DFT results

- orthorhombic LuYCsBr7 in #38: DFT (LDA) (remark: doubtful: it includes the strain energy of another functional's geometry) energy of mixing from CsY2Br7 and CsLu2Br7 in the Cmmm structure 1.126 meV/atom